Simulation summary

Calculations on HfRu₃C in Pm-3m, No. 221 (+1.6% biaxial strain in the (110) plane) with r2SCAN yield a density of 12.00 g/cc, a nearest-neighbor distance averaged over all atoms of 2.202 Å, a minimum first-shell distance around Hf of 2.841 Å, a maximum distance from Hf to its first-shell neighbors of 2.916 Å and an ε_zz (z normal to the (110) plane) of -1.022 %.
With PBEsol, we obtain for LaCuIn in P6₃/mmc, No. 194 (on the lattice of LaZnIn) a density of states within about 0.2 eV of the Fermi energy of 1.082 states/eV per atom.